InSb (Immm), -0.5% (100) biaxial strain
functional: GGA-PBEsol
longest distance from Sb to its first shell of neighbours: 3.192 Å
strain normal to the (100) plane: 0.279 %